Simulation summary

1. UO₂F₂ in R3̄m: HISS (remark: doubtful) mean electron mass 7.06 m_e
2. TaHf₂Se₆ in R3̄, free-standing 2D crystal, 2L: HSE06+D3(BJ) density of states within about 0.2 eV of the Fermi level 0.344 states/eV per atom
3. sinoite (Si₂N₂O), Mo at the Si position, 1 in every 24 substituted: vdW-DF2 calculated gap between filled and empty levels 1.135 eV
4. UNa₄O₅(001) surface in I4/m, 4.6 Å slab: MACE-MPA-0 (machine-learned potential) surface energy 0.5 J/m2
5. La2YNi in P4mm, (110) surface, 7.4 Å film: GGA-PBEsol calculated band gap 0.0 eV
6. Cu₃P₂O₈ in R3, neutral P vacancy (site 1 of 2), calculated in a cell of 26 atoms: r2SCAN+rVV10 (remark: not the ground state) net spin moment of the cell 7 μB, largest spin moment on one atom 0.739 μB
7. Zr3Nb3Pt2 in R32: r2SCAN meta-GGA energy of formation -0.6 eV/atom
8. Zn₈Ir, film, in (100) orientation,, t_film ≈ 8 Å, surface ∥ parent {110}_cubic, outermost Zn → Ag: r2SCAN meta-GGA work function 4.2 eV
9. BaSr2Zn in P4/mmm, (110) surface, 8.4 Å film: HSE06 hybrid DFT (remark: doubtful) density of states within about 0.2 eV of the Fermi level 0.939 states/eV per atom
10. Cr₇Mo₆ in R3̄m: SevenNet-0 (machine-learned potential) lowest optical phonon at the zone centre (negative if imaginary) 81.03 cm⁻¹
11. Sn₂Sc₅Sb in I4/mcm, neutral Sc vacancy (11-fold site), calculated in a cell of 32 atoms: r2SCAN meta-GGA (remark: doubtful: the average over energy may be far from the value at the Fermi level itself, and can even change the other way) density of states within about 0.4 eV of the Fermi level 1.003 states/eV per atom
12. Ga₂Ag₂Mg₂Ba in R3̄m, Al at the Ga position, 1 in every 8 substituted: GGA-PBEsol density of states within about 0.4 eV of the Fermi level 0.536 states/eV per atom
13. LaPtBi in P63mc, (11-20) surface, 4.7 Å film: r2SCAN+SOC electron affinity 3.6 eV
14. Ir₂Ti₂Gd in Fmmm: SevenNet-0 (machine-learned potential) (remark: doubtful: it relaxed to a cell whose proportions differ from the given one's by over 8%) bulk modulus 146 GPa
15. NbGeTe₄ in Cmc2₁: r2SCAN meta-GGA (remark: doubtful: it includes the strain energy of another functional's geometry) energy of formation -0.3 eV/atom
16. Ni₅PtMn₂ in Pbam: SOGGA density of states within about 0.4 eV of the Fermi level 1.139 states/eV per atom, spin polarisation near the Fermi level 10.41 %, largest spin moment on one atom 3.268 μB
17. CoRh₂Ru(110) surface in P4/mmm, 3.7 Å slab: GGA-PBEsol calculated band gap 0.0 eV
18. wurtz-kesterite FeAg₂SiS₄, Bi at the Si position, 1 in every 4 substituted: r2SCAN+rVV10 (remark: doubtful: it includes the strain energy of another functional's geometry) substitution energy 2.2 eV
19. Pb₂AgClBr₄ in C2/m, Bi at the Pb position, 1 in every 6 substituted: vdW-DF-cx (remark: doubtful: it includes the strain energy of another functional's geometry) substitution energy 2.1 eV
20. AgSrBaSb in F4̄3m, Ge at the Sb position, 1 in every 8 substituted: r2SCAN+SOC (remark: doubtful) substitution energy 1.5 eV
21. AuSrAs(112̄0) surface in P6̄m2, 4.4 Å slab: optPBE-vdW calculated smallest direct gap 0.480 eV
22. Al₂Ni₂RhIrTi₂ in P4̄m2, neutral Al vacancy, 32-atom cell, chemical potentials of the pure elements: r2SCAN meta-GGA defect formation energy 3.0 eV
23. W2TiSi2C5 in R3m, In substituting for Si (site 2 of 2), 1 in 8: r2SCAN+SOC substitution energy 2.1 eV
24. PtSbAs in P213, neutral Sb-on-As antisite, 48-atom cell, from the pure elements: HSE06 hybrid DFT (remark: doubtful: it includes the strain energy of another functional's geometry) defect formation energy 0.1 eV
25. GaZnMg(112̄0) surface in P6̄m2, 8.7 Å slab: HSEsol work function 4.3 eV
26. CrLaS₃(010) surface in Pnma, 7.5 Å slab: r2SCAN meta-GGA largest spin moment on one atom 2.832 μB
27. NiRu₄(001) surface in Immm, 19.6 Å slab: HISS density of states within about 0.2 eV of the Fermi level 0.564 states/eV per atom
28. Ta4MoC4 in I4/m: r2SCAN meta-GGA energy of formation -0.7 eV/atom
29. AuTeH in P1̄, I at the Te position, 1 in every 12 substituted: optB88-vdW substitution energy 0.1 eV
30. Al₂PAs(110) surface in I4̄2d, 5.9 Å slab: r2SCAN+D3(BJ)-ATM electron affinity 5.0 eV
31. VW₃S₆Se₂ in Imm2, neutral Se antisite on the W site (next to 6 S), calculated in a cell of 24 atoms: DFT-LDA density of states within about 0.4 eV of the Fermi level 0.260 states/eV per atom
32. Ba2BiTaO6 in R-3, Sb substituting for Bi, 1 in 4: DFT-LDA (remark: doubtful: it includes the strain energy of another functional's geometry) substitution energy 0.1 eV